Calculated properties

Task: estimate the PBEsol result for the (100) surface of Ni4Cu3Al (space group I4/mmm) (3.6 Å film).
Answer: theoretical bandgap 0.0 eV

Task: estimate the HSE06 result for Al₂AgTi(1 1 0) surface (space group P4mm) (6.3 Å film) (remark: doubtful: it includes the strain energy of another functional's geometry).
Answer: surface formation energy 1.3 J m-2

Task: estimate the HSE06 result for CsKPtTe2 (space group Imm2).
Answer: mean atomic volume 36 Å3/atom

Q: What does PBEsol+SOC give for tetragonal CoRh₂Sb(1 0 0) surface (3.9 Å film)?
A: The magnetization M is 0.6 Bohr magnetons per atom.

Q: What does PBEsol give for a neutral Se vacancy in MgAl2Se4 (space group I-4) (56-atom cell, from the pure elements)?
A: The defect formation energy is 3.2 eV.

Q: What does r2SCAN give for the neutral Br vacancy (V_{Br}) in CdRb₂Cl₂Br₂ (space group I4/mmm) (35-atom cell)?
A: The largest displacement magnitude among host-lattice atoms is 0.227 angstrom.

Q: What does r2SCAN give for Cr on the Sn site (Cr_{Sn}) in AZTS (Ag₂ZnSnS₄) (space group I4̄2m) (1 in 4)?
A: The lattice constant a is 5.451 angstrom, the c-axis lattice parameter is 12.05 angstrom, the average bond length at the dopant site (4 nearest neighbors) is 2.225 angstrom and the per-atom volume change ΔV/V0 is -2.232 %.

Task: estimate the PET-MAD-S 1.6 (machine-learned potential) result for Br on the Te site (Br_{Te}) in Bi₃Pt₂Te (space group P3̄) (1 in 6).
Answer: energy of substitution 0.5 eV